Simulation summary

tetragonal Co2WSi3 [P-4m2, no. 115]; DFT (r2SCAN) (remark: doubtful: the gap is so narrow that the bands may be inverted); electron effective mass 0.37 m_e
rhombohedral COTe [R3m, no. 160], -1% uniaxial strain along [11-20]; rVV10 (remark: doubtful: the differences between the cells may be largely numerical noise or rounding; without LO-TO splitting); highest optical phonon frequency at Γ 1874 cm⁻¹
Hf3TiCr2Si4 [Amm2], +2% uniaxial strain along [100]; HSEsol+SOC; calculated VBM–CBM gap 0.00 eV
monoclinic NaLa2TaO6 [P21/c, no. 14], +3% shear strain between [010] and [001]; hybrid DFT (HSE06); calculated VBM–CBM gap 5.69 eV
H4NiO2I2 [Pmna], at 2.5 GPa; GW (G0W0@r2SCAN); calculated VBM–CBM gap 3.13 eV
monoclinic BaCF [C2/m, no. 12], +4.5% shear strain between [100] and [010]; r2SCANh; calculated VBM–CBM gap 4.30 eV
tetragonal Zr3GeO8 [I-42m, no. 121], at 3 GPa; hybrid DFT (HSE06); calculated smallest direct gap 6.027 eV; directionally averaged hole effective mass (harmonic mean) 1.881 m_e
monoclinic Ti2Pd3Au4 [C2/m, no. 12], on the lattice of Hf2Pd3Au4; DFT (PBEsol); calculated VBM–CBM gap 0.00 eV